Task: estimate the DFT-PBEsol result for H diffusion along the coincidence interface of Ru(0001) with bcc Ta(110) (matched at 6:5 surface cells, rotated by 19.5°, Ta strained by 0.2% and -1.8%) (remark: the same calculation in r2SCAN missed its lab check; an idealized interface; the defect probably lies lower away from the interface; a lower state lies just beyond the searched zone).
Answer: interstitial hydrogen energy relative to the most stable hydrogen state there 0.00 eV